Computed values

Task: estimate the r2SCAN+D3(BJ) result for a neutral H interstitial in Hf3Ti2Se9Te in P3m1 (45-atom cell, from the pure elements).
Answer: defect formation enthalpy ΔH$_{f}$ 0.85 eV

Task: estimate the DFT (r2SCAN) result for the (100) surface of beryllium mercury sulfide (BeHgS$_{2}$) in Pmn2$_{1}$ (7.4 Å thick film).
Answer: electron affinity 4.06 eV

Q: What does HSE12s give for a (10-10) film of Hf2Si (about 12 Å thick, with Ti for the outermost Hf)?
A: The electronic DOS in a window of about ±0.2 eV centered on the Fermi energy is 0.455 states/eV per atom, the spin polarization around the Fermi energy is -21.50 % and the highest spin magnetic moment among all atomic sites is 1.374 μ_B.

Q: What does DFT (r2SCAN) give for a neutral missing Zr atom in hafnium zirconium tantalum nitride (Hf$_{3}$Zr$_{3}$TaN$_{8}$) in R$\bar{3}$m (30-site supercell, all Δμ = 0 relative to the elemental phases)?
A: The defect formation enthalpy ΔH$_{f}$ is 2.96 eV.

Q: What does SOGGA give for Rh2Sn in Pnma?
A: The electronic DOS in a window of about ±0.4 eV centered on the Fermi energy is 0.749 states/eV per atom.

Task: estimate the DFT-PBEsol result for a neutral missing Sc atom in Sc-Pt-Al compound ScPt$_{4}$Al$_{3}$ in R$\bar{3}$m (32 atoms/cell).
Answer: electronic DOS in a window of about ±0.4 eV centered on the Fermi energy 0.346 states/eV per atom

Q: What does DFT-PBEsol give for the (001) surface of FeAl$_{3}$ (iron trialuminide) in P4$_{2}$/mnm (15.7 Å thick film)?
A: The E$_{vac}$ − E$_{VBM}$ is 3.91 eV.

Task: estimate the SG4 result for the (110) surface of Rh-Cu compound Rh$_{3}$Cu$_{7}$ in C2/m (14.1 Å thick film).
Answer: electronic DOS in a window of about ±0.2 eV centered on the Fermi energy 1.038 states/eV per atom